Simulation summary

Crystal, Space group, Case, Method, Remark, Result
OH-terminated α-cristobalite SiO2(101) bearing 4.9 single Si–OH groups per square nanometer, -, "C atom (in C3H8ClOSi; bonded to 3 H and C) of the adsorbed product of the step O-Si(nPr)Cl2* + H2O → O-Si(nPr)Cl(OH)* + HCl (earlier: Si(nPr)Cl3 binds at O-H and loses Cl as HCl), coverage 0.61 × 10¹⁴ cm⁻²", r2SCAN on r2SCAN+rVV10 geometries, the product may have lower forms, "Bader charge of C (ground state) 0.05 e; Bader charge of C (with the core hole, counting its charge) -1.10 e; adsorbate's gain of Bader electrons with the core hole (which overstates the charge transfer) 0.05"
4H-SiC, P63mc, "B on Si's site next to N on C's site, 4H polytype, charge 0, on the Si site with 4 C at 1.89 to 1.90 Å and the C site with 4 Si at 1.88 to 1.90 Å", r2SCAN, -, Bader charge of C (mean over 3 atoms 2.2 Å from the defect's centre) -2.62 e; Bader charge of Si (mean over 3 atoms 2.4 Å from the defect's centre) 2.81 e; Bader charge of Si (mean over 2 atoms 3.1 Å from the defect's centre) 2.71 e; Bader charge of C (mean over 4 atoms 3.2 Å from the defect's centre) -2.72 e; Bader charge of Si (mean over 3 atoms 3.8 Å from the defect's centre) 2.73 e; Bader charge of C (mean over 3 atoms 4.0 Å from the defect's centre) -2.74 e
adsorbate-free Ru(0001), -, "C atom (in C8H20N2Si; bonded to 3 H and C; C-C 1.53 Å; one of 3 alike) of reacted SiH2(NHtBu)2 (split into C8H21N2Si (on Ru) and H (on Ru)), coverage 0.63 × 10¹⁴ cm⁻²", r2SCAN on r2SCAN+rVV10 geometries, "other products may be lower; a charge-transfer final state, so the main line may lie higher", "Bader charge of C (with the core hole, counting its charge) -1.12 e; adsorbate's gain of Bader electrons with the core hole (which overstates the charge transfer) 0.45"
bare α-Al2O3 (0001) substrate, -, "C atom (in C3H9OSi; bonded to 3 H and O) of reacted SiMe3(OMe) (split into C3H9OSi (on Al and O) and CH3 (on Al)), coverage 0.73 × 10¹⁴ cm⁻²", r2SCAN on r2SCAN+rVV10 geometries, other products may be lower, "Bader charge of C (ground state) 0.37 e; Bader charge of C (with the core hole, counting its charge) -0.61 e; adsorbate's gain of Bader electrons with the core hole (which overstates the charge transfer) 0.12"